## Bi₂Te₃O₁₂ (P-3m1, No. 164)
DFT-HSE06 results
calculated smallest valence-to-conduction band separation at the same k-point: 4.13 eV